First-principles data

MS-PBEl run on CoZn (P4/mmm) (remark: doubtful: it relaxed to a cell whose proportions differ from the given one's by over 8%) finished: calculated band gap = 0.00 eV
optPBE-vdW run on Al5PtCo2 (I4/mmm) finished: bulk modulus B0 = 142 GPa
r²SCAN run on Rb3RhO4 (I4/mmm), uniaxial strain ε = -3% along [100] finished: unit-cell edge length c = 7.384 Å, mass per unit volume = 4.521 g cm⁻³, mean NN distance = 2.235 Å, smallest first-neighbour distance of oxygen = 1.851 Å, longest O–neighbour distance in the first coordination sphere = 1.851 Å, strain averaged over the two transverse directions = 1.059 %
HSE run on Rb2TiWN4 (I-4), (001) plane strained biaxially by -1% finished: ε⊥ (normal to the (001) plane) = 0.987 %